## Ru3Ir (P63/mmc)
r2SCAN results
calculated density: 15.06 g cm⁻³
decomposition energy (negative if stable): -10 meV per atom
E_coh: 6.56 eV atom⁻¹
D(E_F): 0.74 per eV per atom

## K2RuO4(010) slab (Pnma)
r2SCAN results
surface energy σ: 0.29 J/m^2

## V4CrRu (Cmmm)
r2SCAN results
formation enthalpy: -0.23 eV atom⁻¹

## 3R-MoSe2, Mo-site Nb
the study of a defect (r2SCAN+rVV10, against HSE06's band edges) results
E_form (mid-gap Fermi level, growth conditions favoring the defect): -0.30 eV
formation energy of the defect on its preferred site (Fermi level at midgap, most favourable chemical potentials): -0.30 eV

## Mg2Ag5Sn(112) slab (P4/mmm)
r2SCAN results
remark: on (112), O next to Mg, H to Ag
r²SCAN barrier height E_b for dissociative chemisorption of gaseous H2O: 0.35 eV
dissociation barrier of adsorbed H2O (r2SCAN): 1.03 eV
energy of the H2O dissociation transition state with the r2SCAN functional: 0.35 eV

## ZnAl10O16(010) slab (Cm)
r2SCAN results
surface energy σ: 1.84 J/m^2

## Fe2Co5Al(201) slab (Pbam)
r2SCAN results
surface energy σ: 2.42 J/m^2

## YAl2Ge2 (P-3m1)
r2SCAN results
bulk modulus B: 78 GPa

## In2GeSe (I-42d)
HSE06+D3 results
calculated smallest direct gap: 0.61 eV
calculated electronic band gap E_g with SOC included: 0.51 eV
calculated density: 5.56 g cm⁻³
decomposition energy (negative if stable): 55 meV per atom

## Zr7O11N2 (P1), neutral O vacancy
r2SCAN results
net magnetic moment of the vacancy supercell relative to the pristine supercell: 0.00 μB

## zincblende MgS
the study of doping limits (r2SCAN, against HSE06's band edges) results
E_C − E_F at the n-type doping limit: -0.60 eV
p-type Fermi-level pinning energy above the valence-band maximum: 0.51 eV
larger of the n-type and p-type doping limits: 0.51 eV

## LaNi4Ge (Cmmm)
r2SCAN results
G-modulus: 54 GPa
elastic modulus (E): 144 GPa